DFT results

We ran optB88-vdW on ScAlO3 (scandium aluminate) [R32, rhombohedral] (+1.2% uniaxial strain along [0001]) (remark: doubtful) and found that its hole mass (harmonic mean over directions) is 1.808 m_e.